compound, symmetry, system, functional, result
In2Rh, #123, -, r²SCAN+rVV10, mean density of states in a window of roughly ±0.2 eV centred on EF 0.465 states/eV per atom; average electron speed at the Fermi level 7.477 10⁵ m/s
Zr2Cd, I4/mmm, -, r²SCAN+SOC, mean density of states in a window of roughly ±0.2 eV centred on EF 0.866 states/eV per atom; average electron speed at the Fermi level 3.352 10⁵ m/s
Sc2AsS, R-3m, -, DFT (LDA), mean density of states in a window of roughly ±0.2 eV centred on EF 0.371 states/eV per atom; average electron speed at the Fermi level 6.228 10⁵ m/s
Sc2Y, #191, -, hybrid DFT (HSE06), mean density of states in a window of roughly ±0.2 eV centred on EF 1.437 states/eV per atom; average electron speed at the Fermi level 2.379 10⁵ m/s
B2CoFe, #44, -, OFR2, mean density of states in a window of roughly ±0.2 eV centred on EF 0.489 states/eV per atom; average electron speed at the Fermi level 2.646 10⁵ m/s
NbNi2, #63, -, LAK, mean density of states in a window of roughly ±0.2 eV centred on EF 0.492 states/eV per atom
Au2HfIn, #225, -, hybrid DFT (HSE06), mean density of states in a window of roughly ±0.2 eV centred on EF 0.258 states/eV per atom
L12 Al3Ti, -, -, LAK, mean density of states in a window of roughly ±0.2 eV centred on EF 0.544 states/eV per atom; average electron speed at the Fermi level 5.504 10⁵ m/s
Al6Ba2BiSb, #38, -, r²SCAN+SOC, mean density of states in a window of roughly ±0.2 eV centred on EF 0.331 states/eV per atom
Pt2YZn, #123, -, hybrid DFT (HSE06), mean density of states in a window of roughly ±0.2 eV centred on EF 0.367 states/eV per atom; average electron speed at the Fermi level 7.270 10⁵ m/s; GH 35.78 GPa; isotropic Young's modulus in the Voigt–Reuss–Hill (VRH) scheme 98.68 GPa; elastic stiffness coefficient c11 172.4 GPa; elastic stiffness coefficient c12 107.7 GPa
Cu3V, #139, with the lattice vectors of VNi3, DFT (LDA), mean density of states in a window of roughly ±0.2 eV centred on EF 1.058 states/eV per atom; average electron speed at the Fermi level 2.034 10⁵ m/s; maximum site-projected spin moment 0.000 Bohr magnetons
V2CPb, P63/mmc, -, DFT (LDA), mean density of states in a window of roughly ±0.2 eV centred on EF 0.627 states/eV per atom